HSE03+SOC gives MgSc2Ir [#123] a mean atomic volume of 20.7 Å³/atom.